Calculated properties

[DFT (r2SCAN)] tetragonal HfRh₄Zn₂Al (space group No. 123): states at Fermi level with spin-orbit coupling = 0.22 per eV per atom, cohesive energy with spin-orbit coupling = 5.09 eV/atom
[DFT (r2SCAN)] Li2ScHfPd2In2 (space group P-4m2): states at Fermi level with spin-orbit coupling = 0.47 per eV per atom
[DFT (r2SCAN)] Zr4Ni3Pt (space group Pmm2): states at Fermi level with spin-orbit coupling = 0.48 per eV per atom, cohesive energy with spin-orbit coupling = 5.78 eV/atom
[r²SCAN+rVV10] rhombohedral AuSn₂Bi (space group No. 160): states at Fermi level with spin-orbit coupling = 0.50 per eV per atom
[DFT (r2SCAN)] MgNi2Sn (space group P63/mmc): states at Fermi level with spin-orbit coupling = 0.58 per eV per atom
[DFT (r2SCAN)] Y2AuZn3Ga4 (space group P-4m2): states at Fermi level with spin-orbit coupling = 0.30 per eV per atom
[DFT (r2SCAN)] orthorhombic Sc₇As₂Te₂ (space group No. 44): states at Fermi level with spin-orbit coupling = 0.50 per eV per atom
[r²SCAN+rVV10] MnGeTe3 (space group R-3): states at Fermi level with spin-orbit coupling = 0.37 per eV per atom
[DFT (r2SCAN)] tetragonal V₅W₄Cr (space group No. 123): states at Fermi level with spin-orbit coupling = 0.83 per eV per atom, cohesive energy with spin-orbit coupling = 5.74 eV/atom
[DFT (r2SCAN)] MgHfNi2 (space group P4/mmm): states at Fermi level with spin-orbit coupling = 0.60 per eV per atom, cohesive energy with spin-orbit coupling = 4.53 eV/atom
[DFT (r2SCAN)] Hf6RhSn2 (space group P-62m): states at Fermi level with spin-orbit coupling = 0.63 per eV per atom
[DFT (r2SCAN)] orthorhombic Hf₄Co₃Cu (space group No. 25): states at Fermi level with spin-orbit coupling = 0.66 per eV per atom, cohesive energy with spin-orbit coupling = 5.50 eV/atom
[DFT (r2SCAN)] Ag5Sb (space group P-62m): states at Fermi level with spin-orbit coupling = 0.32 per eV per atom
[DFT (r2SCAN)] tetragonal HfMnIn₅ (space group No. 123): states at Fermi level with spin-orbit coupling = 0.34 per eV per atom
[DFT (r2SCAN)] Pt8Ag (space group I4/mmm): states at Fermi level with spin-orbit coupling = 1.32 per eV per atom
[DFT (r2SCAN)] orthorhombic Hf₂ZrCoIr₂Al₃ (space group No. 38): states at Fermi level with spin-orbit coupling = 0.47 per eV per atom, cohesive energy with spin-orbit coupling = 5.93 eV/atom
[DFT (r2SCAN)] cubic Sc₂AuZn (space group No. 225): states at Fermi level with spin-orbit coupling = 0.63 per eV per atom
[DFT (r2SCAN)] rhombohedral Pd₂Cu₂Sb (space group No. 166): states at Fermi level with spin-orbit coupling = 0.35 per eV per atom
[r²SCAN+rVV10] Sc2PTe2 (space group R-3m): states at Fermi level with spin-orbit coupling = 0.48 per eV per atom
[DFT (r2SCAN)] tetragonal ZrPt₂Si₂ (space group No. 129): states at Fermi level with spin-orbit coupling = 0.42 per eV per atom, cohesive energy with spin-orbit coupling = 5.99 eV/atom
[DFT (r2SCAN)] monoclinic Hf₂Zr₃Si₄ (space group No. 14): states at Fermi level with spin-orbit coupling = 0.48 per eV per atom, cohesive energy with spin-orbit coupling = 6.14 eV/atom
[DFT (r2SCAN)] hexagonal Mg₃Pt₃CuZn₂ (space group No. 189): states at Fermi level with spin-orbit coupling = 0.27 per eV per atom, cohesive energy with spin-orbit coupling = 3.61 eV/atom
[DFT (r2SCAN)] tetragonal Hf₂MnGa (space group No. 123): states at Fermi level with spin-orbit coupling = 0.19 per eV per atom
[DFT (r2SCAN)] monoclinic NiBiAs (space group No. 14): states at Fermi level with spin-orbit coupling = 0.46 per eV per atom
[DFT (r2SCAN)] Mn4AuAlC2 (space group P-6m2): states at Fermi level with spin-orbit coupling = 0.17 per eV per atom
[DFT (r2SCAN)] tetragonal FeNiPt₄Ga₂ (space group No. 123): states at Fermi level with spin-orbit coupling = 0.65 per eV per atom
[DFT (r2SCAN)] tetragonal Ti₂AlSn (space group No. 119): states at Fermi level with spin-orbit coupling = 0.61 per eV per atom
[r²SCAN+rVV10] tetragonal ZnAlSn₂As₄ (space group No. 121): states at Fermi level with spin-orbit coupling = 0.31 per eV per atom
[DFT (r2SCAN)] trigonal Ca₂Au₆In (space group No. 164): states at Fermi level with spin-orbit coupling = 0.30 per eV per atom
[DFT (r2SCAN)] tetragonal Sr₂Pt₃Sn₄Ge (space group No. 115): states at Fermi level with spin-orbit coupling = 0.38 per eV per atom
[DFT (r2SCAN)] monoclinic MgHf₂Au₆ (space group No. 12): states at Fermi level with spin-orbit coupling = 0.33 per eV per atom
[DFT (r2SCAN)] trigonal ordered Hf₀.₅Ti₀.₅Fe₂ (space group No. 164): states at Fermi level with spin-orbit coupling = 0.50 per eV per atom, cohesive energy with spin-orbit coupling = 5.08 eV/atom